Simulation summary

monoclinic PS3Zn in C2/m, point defect Cl_S (site 1 of 2), on 1 of 18 sublattice sites
functional: HSEsol
computed maximum bandgap in the neighbourhood of the Fermi energy: 1.091 eV
computed electronic gap between occupied and empty levels: 0.820 eV
largest local spin magnetic moment μ_spin: 0.245 Bohr magnetons
measured: undoped PS3Zn (C2/m): optical gap = 3.4 eV

rhombohedral Sb2Se2Te in R3m, neutral point defect V_Te, biaxially strained by +2% in the (0001) plane, cell of 35 atoms
functional: PBE0@PBE
computed maximum bandgap in the neighbourhood of the Fermi energy: 1.119 eV
computed electronic gap between occupied and empty levels: 1.119 eV

monoclinic Al2As2Cs2O7 in C2, point defect F_O (site 2 of 3), on 1 of 14 sublattice sites
functional: DFT (PBEsol)
remark: doubtful: it relaxed to a cell whose proportions differ from the given one's by over 8%
computed maximum bandgap in the neighbourhood of the Fermi energy: 3.194 eV
computed electronic gap between occupied and empty levels: 0.000 eV

rhombohedral HgMgS2 in R3m, point defect As_S (next to 1 Hg and 3 Mg), on 1 of 14 sublattice sites
functional: B3LYP
computed maximum bandgap in the neighbourhood of the Fermi energy: 0.963 eV
computed electronic gap between occupied and empty levels: 0.931 eV
largest local spin magnetic moment μ_spin: 0.218 Bohr magnetons